formula, space group, system, theory, remark, result
CaZn(SO4)2, C2/m, holes, HSE06 + SOC, -, maximum power factor divided by relaxation time at 300 K 12 ×10¹⁰ W/(m K² s); maximum power factor divided by relaxation time at 600 K 29 ×10¹⁰ W/(m K² s); maximum power factor divided by relaxation time at 900 K 36 ×10¹⁰ W/(m K² s)
Sr3BiAlO6, "P21/c, No. 14", 300 K, DFT-r2SCAN, -, grain-interior phonon thermal conductivity parallel to a at 100 nm grain size 3.0 W/m-K; grain-interior phonon thermal conductivity parallel to b at 100 nm grain size 1.4 W/m-K; c-axis κ_ph within one 100 nm crystallite 3.0 W/m-K
Zn2Mn3O8, "P63mc, No. 186", -, r2SCAN+U, -, phonon free energy F_ph(50 K) 75 meV per atom; phonon free energy F_ph(100 K) 74 meV per atom; phonon free energy F_ph(200 K) 68 meV per atom; phonon free energy F_ph(298 K) 55 meV per atom; phonon free energy F_ph(600 K) -18 meV per atom; phonon free energy F_ph(1000 K) -169 meV per atom
RbBe2F5, C2, -, DFT-r2SCAN, -, largest electro-optic tensor element r_ij 0.59 pm/V; max. electro-optic FOM (n³r) 1.46 pm/V; maximum electro-optic figure of merit n³r/ε (ε along the field) 0.32 pm/V
Ga2SnSe4, "Cccm, No. 66", hole transport, r2SCAN + SOC, -, maximum power factor divided by relaxation time at 300 K 8.0 ×10¹⁰ W/(m K² s); maximum power factor divided by relaxation time at 600 K 20 ×10¹⁰ W/(m K² s); maximum power factor divided by relaxation time at 900 K 29 ×10¹⁰ W/(m K² s)
Na3MgHP2O8, "P-1, No. 2", free carriers (electrons), HSE06 + SOC, -, "S (900 K, doping 1e+18 cm⁻³) -544 μV K⁻¹; S (900 K, doping 1e+19 cm⁻³) -347 μV K⁻¹; S (900 K, doping 1e+20 cm⁻³) -163 μV K⁻¹"
ordered AgGa0.5Al0.5O2, "I-4, No. 82", hole transport, r2SCAN + SOC, "The undoped crystal's own electrons and holes change the coefficient by 10 μV/K or more up to 10¹⁸ per cm³ at 600 K and up to 10¹⁹ at 900 K, and the second set's often at heavier doping and lower temperature too. Those values, of which some even have their sign reversed, hang on the gap, and on giving electrons and holes the same relaxation time. r2SCAN usually makes a gap too narrow. HSE06 gives these bands a gap of 1.95 eV", "S (900 K, doping 1e+18 cm⁻³) -358 μV K⁻¹; S (900 K, doping 1e+19 cm⁻³) 172 μV K⁻¹; S (900 K, doping 1e+20 cm⁻³) 455 μV K⁻¹; S (900 K, doping 1e+21 cm⁻³) 265 μV K⁻¹"
NiAl2Cl8, C2/c, -, r2SCAN+U+rVV10, without LO-TO splitting, highest-frequency Γ mode without LO–TO splitting 549 1/cm
γ-Sr2GeSe4, -, free carriers (electrons), r2SCAN + SOC, -, "S (900 K, doping 1e+18 cm⁻³) -544 μV K⁻¹; S (900 K, doping 1e+19 cm⁻³) -347 μV K⁻¹; S (900 K, doping 1e+20 cm⁻³) -165 μV K⁻¹; S (900 K, doping 1e+21 cm⁻³) -38 μV K⁻¹"
SnSi2S6, "C2/c, No. 15", 600 K, DFT-r2SCAN, -, κ_L along a 1.4 W/m-K; b-axis lattice thermal conductivity 1.2 W/m-K; κ_ph ∥ c 1.3 W/m-K
EuBi2O4Br, "P4/mmm, No. 123", 600 K, DFT-r2SCAN, -, size of cubic forces relative to harmonic forces in per cent for classical thermal motion 22; 100 × τ_4ph⁻¹/τ_total⁻¹ for heat-carrying modes 18; coherence contribution to lattice thermal conductivity in percent 9
ordered CuIn0.5Al0.5SeS, "P1, No. 1", -, DFT-r2SCAN, -, theoretical band gap 0.92 eV